Compound & Space group & Case & Method & Remark & Result \\
\hline
In$_{7}$AlP$_{4}$As$_{4}$ & No. 6 & neutral indium vacancy (VIn) (site 7 of 7), 32-atom simulation cell & PBEsol & doubtful & net magnetic moment of the simulation cell (spin only) 0.138 μ_B; maximum site-projected spin moment 0.060 μ_B \\
magnesium indium selenide(101) surface & No. 121 & 15.5 Å thick film & HSE12 & - & calculated smallest direct gap 2.208 eV \\
BaCaCu$_{2}$Si$_{2}$ & No. 164 & antimony replacing silicon (SbSi), sublattice concentration 1/8 & r2SCAN & doubtful & energy of substitution -1.13 eV \\
MnNi$_{14}$As & No. 123 & neutral nickel vacancy (VNi) (site 3 of 5), 32-atom simulation cell & r2SCAN & - & average DOS within approximately ±0.4 eV of the Fermi level 0.965 states/eV per atom; spin polarization near E$_{F}$ -63.33 %; net magnetic moment of the simulation cell (spin only) 24.49 μ_B; maximum site-projected spin moment 3.650 μ_B \\